{"compound": "ThSi2-type YSi2", "space_group": "I41/amd", "system": "Sb substituting for Si, 1 in 36", "method": "vdW-DF-cx", "remark": "doubtful: it includes the strain energy of another functional's geometry", "substitution energy [eV]": 1.16}
{"compound": "Ca6Ag16N", "space_group": "#229", "system": "neutral C in an interstitial position (C(i)), 46-atom cell", "method": "DFT (r2SCAN)", "electronic DOS in a window of about ±0.4 eV centered on the Fermi energy [states/eV per atom]": 0.367}
{"compound": "VNi2Al", "space_group": "Fm-3m", "system": "(110) surface, 6.1 Å film", "method": "mBEEF", "remark": "doubtful: it includes the strain energy of another functional's geometry", "surface energy σ [J/m²]": 2.17}
{"compound": "Be2Hf (11-20)", "space_group": "#191", "system": "3.8 Å film", "method": "MS0", "remark": "doubtful: it includes the strain energy of another functional's geometry", "surface energy σ [J/m²]": 2.47}
{"compound": "InAl3P4", "space_group": "#8", "method": "hybrid DFT (HSE06)", "theoretical largest spacing between adjacent energy levels near the Fermi level [eV]": 2.405, "theoretical E_gap (HOMO-LUMO) [eV]": 2.405}
{"compound": "IrSn2", "space_group": "#225", "system": "In dopant on a Sn site (InSn), 1 in 16", "method": "optB88-vdW", "electronic DOS in a window of about ±0.4 eV centered on the Fermi energy [states/eV per atom]": 0.459}
{"compound": "Al2Ga4AsP5", "space_group": "P1", "method": "PET-MAD-S 1.6+D3(BJ) (machine-learned potential)", "V/N [Å^3/atom]": 20.5}
{"compound": "CaCu2Al", "space_group": "R3m", "system": "(11-20) surface, 4.2 Å film", "method": "hybrid DFT (HSE06)", "remark": "doubtful: it includes the strain energy of another functional's geometry", "surface energy σ [J/m²]": 1.02}